Calculated properties

scalar-relativistic CCSD(T) gives an isolated neutral Ar–Sb atom pair (lowest electronic state found, classical scattering by the repulsive part of the potential, by centre-of-mass energy) (remark: not checked against measurements) a transport cross-section σtr at E = 100 eV of 4.73 Å², a transport cross-section σtr at E = 300 eV of 2.76 Å², a transport cross-section σtr at E = 1000 eV of 1.40 Å² and a transport cross-section σtr at E = 3000 eV of 0.683 Å².